Calculated properties

formula	space group	functional	direct–fundamental bandgap difference ΔE_g (PBEsol-1/2) [eV]
beta-gallium(III) selenide	-	PBEsol-1/2	0.00
CdIn2GeN4	#121	PBEsol-1/2	0.00
BaSr2I6	C2/c	PBEsol-1/2	0.05